compound, space group, case, functional, remark, result
pristine Ru(0001), -, "reaction HfI4 → HfI4* (between the inhibitors) at a full inhibitor layer of bis(dimethylamino)dimethylsilane (bound by SiMe2(NMe2)2 → SiC6H17N2* + ½ H2; 1.9 per nm²), in-plane cell area 1.57 nm²", r2SCAN+rVV10, "not checked against measurements; the inhibitors move aside, over an unknown barrier", reaction energy from the separated reactants to the adsorbed products -2.79 eV
the 180° domain wall on (010) in polar orthorhombic (Pca21) Hf0.5Zr0.5O2, -, "with the tetragonal pattern reversed and the polar layers shifted by half a cell, cations ordered in planes that alternate along c, at -2% biaxial strain across the polar axis", PBEsol, not checked against measurements, "domain wall formation energy per unit area 244.6 mJ/m²; coherent domain-wall motion barrier per step, with O kept in its cation tetrahedron 409.4 mJ/m²; change in polarization across the wall, with oxygen staying in its cation tetrahedron 121.3 μC cm⁻²"
amorphous Si3N4 surface with 4.3 NH2 nm⁻² and 4.3 NH nm⁻², -, "reaction RuCpEt(CO)2 → Ru(C5H5)Et(CO)* + CO (RuCpEt(CO)2 = dicarbonyl(cyclopentadienyl)(ethyl)ruthenium), 1.16 nm² supercell, gas pressure 10 Pa", transition-state theory on ωB97M-V//r2SCAN+rVV10, "r2SCAN+rVV10 missed its lab check on sticking probabilities; an approximate top, which may be no true saddle; its edge-sharing tetrahedra may be unusually reactive; one patch of a glass that a learned potential made; the slab has a lower form; with estimated vibrations", "log10(r_net / s⁻¹) per site at 150 °C, competing reactions neglected -14.9; log10(r_net / s⁻¹) per site at 250 °C, competing reactions neglected -12.2; log10(r_net / s⁻¹) per site at 350 °C, competing reactions neglected -10.3; log10(r_net / s⁻¹) per site at 450 °C, competing reactions neglected -8.9"
o-HfO2, "Pca2_1, orthorhombic", "vacancy-H pair (V_{O}–H_{i}), minimum-energy configuration at every charge state", r2SCAN, its two charges lie on unlike sites or axes; not checked against measurements, charge-state transition level (−1/−3) referenced to the VBM 4.72 eV; pressure coefficient of ε(-1/-3) − EV 20 meV/GPa; pressure coefficient of EC − ε(-1/-3) -9 meV/GPa